{"compound": "SrAg3Ga", "space_group": "I4mm", "method": "DFT (r2SCAN)", "mass per unit volume [g/cm³]": 7.039, "mean nearest-neighbour (NN) spacing [Å]": 2.734, "unit-cell parameter a [Å]": 4.765, "c-axis lattice parameter [Å]": 9.994, "d_avg (Ag site to first-shell neighbours) [Å]": 2.705}
{"compound": "Ti6VCrMn8", "space_group": "I4/mmm, No. 139", "method": "HSE12", "density of states within about 0.4 eV of the Fermi energy [states/eV per atom]": 0.595}
{"compound": "ordered Ga0.2Al0.8As0.2Sb0.8", "space_group": "Imm2, No. 44", "system": "under an applied pressure of 3 GPa", "method": "DFT (r2SCAN)", "conduction-band effective mass [m_e]": 0.17}
{"compound": "Au2GaS3", "space_group": "Cc, No. 9", "method": "DFT (r2SCAN)", "mean atomic volume [A^3/atom]": 22.0}
{"compound": "BaMn2Ge2", "space_group": "I4/mmm, No. 139", "system": "antiferromagnetic order between adjacent (100) planes", "method": "DFT-PBEsol", "mass per unit volume [g/cm³]": 6.344, "mean nearest-neighbour (NN) spacing [Å]": 2.636}
{"compound": "TiPt3Au2", "space_group": "Cmmm, No. 65", "method": "DFT-PBEsol", "lowest zone-center optical phonon frequency (negative if imaginary) [1/cm]": 84.49}
{"compound": "chalcopyrite CuAlSe2", "method": "DFT (r2SCAN)", "conduction-band effective mass [m_e]": 0.15}
{"compound": "ordered In0.2Al0.8As0.2Sb0.8", "space_group": "I-4, No. 82", "system": "under an applied pressure of 1 GPa", "method": "PET-OMat-S (machine-learned potential)", "bulk modulus B [GPa]": 54}
{"compound": "Ir3Pt2Al5", "space_group": "P4/mmm", "method": "MACE-MPA-0 (machine-learned potential)", "mean atomic volume [A^3/atom]": 14.1}
{"compound": "ordered AgBr0.5I0.5", "system": "freestanding sheet", "method": "PBEsol+D3(BJ)+U", "theoretical VBM–CBM gap [eV]": 1.53}
{"compound": "V2Co", "space_group": "I4/mcm", "method": "rMS-RPBEl", "mean atomic volume [A^3/atom]": 12.5}
{"compound": "In3AlNAs3", "space_group": "P3m1, No. 156", "system": "+2.4% biaxial strain parallel to (0001), zero out-of-plane strain", "method": "hybrid DFT (HSE06)", "theoretical VBM–CBM gap [eV]": 0.00}
{"compound": "MgTeMoO6", "space_group": "P21212, No. 18", "system": "under biaxial strain of +3% in the (001) plane", "method": "DD-r2SCANH", "theoretical Eg (direct) [eV]": 5.034}
{"compound": "TaZnAl2", "space_group": "I4/mmm, No. 139", "method": "vdW-DF3-opt2", "bulk modulus B [GPa]": 135}
{"compound": "Co4PtAl5", "space_group": "P4/mmm, No. 123", "method": "DFT (r2SCAN)", "unit-cell parameter a [Å]": 2.804, "c-axis lattice parameter [Å]": 15.10, "mass per unit volume [g/cm³]": 7.912, "mean nearest-neighbour (NN) spacing [Å]": 2.470}
{"compound": "ordered Cs0.75Na0.25Se", "space_group": "Immm, No. 71", "method": "DFT (r2SCAN)", "directionally averaged hole effective mass (harmonic mean) [m_e]": 1.153}
{"compound": "SrGeH6", "space_group": "Fm-3m, No. 225", "method": "DFT (r2SCAN)", "bulk modulus B [GPa]": 28}
{"compound": "NiAgCu5", "space_group": "R3m", "method": "SevenNet-l3i5 (machine-learned potential)", "bulk modulus B [GPa]": 135}
{"compound": "V2Mn3CoGe2", "space_group": "R3m, No. 160", "method": "hybrid DFT (HSE06)", "remark": "doubtful", "theoretical VBM–CBM gap [eV]": 0.71}
{"compound": "CrHfCN", "space_group": "Fdd2, No. 43", "method": "DFT-PBEsol", "remark": "doubtful: it relaxed to a cell whose proportions differ from the given one's by over 8%", "magnetization M [μB per atom]": 0.57}
{"compound": "Ga6Se3S2", "space_group": "R-3m, No. 166", "method": "PET-OMat-S (machine-learned potential)", "mean atomic volume [A^3/atom]": 20.9}
{"compound": "CrIr3", "space_group": "Pm-3m", "method": "DFT (r2SCAN)", "Debye temperature (elastic) [K]": 463.3}
{"compound": "Ga4Al2As3P3", "space_group": "P3m1, No. 156", "method": "hybrid DFT (HSE06)", "theoretical Eg (direct) [eV]": 2.056}
{"compound": "MgZnSiAl2", "space_group": "I4mm, No. 107", "method": "DFT-PBEsol", "remark": "doubtful", "refractive index at 193 nm": 0.296}
{"compound": "ordered Ta0.25Nb0.75As0.5Sb0.5", "space_group": "Cm, No. 8", "method": "DFT (r2SCAN)", "average nearest-neighbor distance at the 6-coordinate Sb site [Å]": 2.804}
{"compound": "RuO4", "space_group": "C2/c, No. 15", "system": "under an applied pressure of 1 GPa", "method": "PET-OMat-S+D3(BJ) (machine-learned potential)", "mean atomic volume [A^3/atom]": 14.7}
{"compound": "FeCo3Pt", "space_group": "P21/m, No. 11", "method": "mBEEF", "remark": "doubtful: it includes the strain energy of another functional's geometry", "heat of formation [eV per atom]": -0.15}
{"compound": "Mg2ZnAs2", "space_group": "Ibam", "system": "-1.5% uniaxial strain along [001]", "method": "TM", "mean atomic volume [A^3/atom]": 19.1}
{"compound": "ScAgCu4", "space_group": "F-43m, No. 216", "method": "DFT (r2SCAN)", "theoretical VBM–CBM gap [eV]": 0.00}
{"compound": "SrAlGeH", "space_group": "P3m1, No. 156", "system": "under biaxial strain of -1% in the (10-10) plane", "method": "HSE06@PBE", "theoretical VBM–CBM gap [eV]": 1.16}
{"compound": "Ti3TaCo4Ge4", "space_group": "Pmm2, No. 25", "method": "DFT-PBEsol", "mass per unit volume [g/cm³]": 8.779, "mean nearest-neighbour (NN) spacing [Å]": 2.531, "unit-cell parameter a [Å]": 3.415, "lattice parameter b [Å]": 3.788, "c-axis lattice parameter [Å]": 12.44, "average nearest-neighbor distance at the 12-coordinate Ge site [Å]": 2.719}
{"compound": "SrCd2N2", "space_group": "P-3m1, No. 164", "method": "DFT-PBEsol", "Hill shear modulus [GPa]": 54.23, "Hill Young's modulus EH [GPa]": 137.5, "C11 [GPa]": 177.4, "C12 [GPa]": 59.15, "C13 [GPa]": 69.75, "C33 [GPa]": 138.6}